an optimally tuned hybrid (PBE-based) predicts that NaCdCl3 (space group Pnma) has a tuned short-range Fock exchange fraction α of 48.3 % and a spread of the Wannier function used for tuning of 1.37 Å².